First-principles data

Compound & Functional & Remark & Static dielectric constant & High-frequency dielectric constant \\
\hline
ZnSnO$_{3}$ glass & DFT-r2SCAN & a learned potential made the glass & 15.21 & 4.31 \\